Simulation summary

Calculations on the recoil ejection of MoS from the surface of (110)-oriented molybdenum with 7.2 × 10¹⁴ sulfur atoms/cm² added to its bare surface (MoS with its shared ligands kicked outward normal to the surface, its Mo bonded to 10 surface Mo and 1 surface S atoms, its S atoms making 3 bonds to surface Mo, Mo 1.72 Å under the uppermost atom, 0.84 nm², 0 K) with r2SCAN yield a mean Bader charge of the Mo bonded to it (before the kick) of 0.21 e and a mean Bader charge of the S bonded to it (before the kick) of -0.69 e.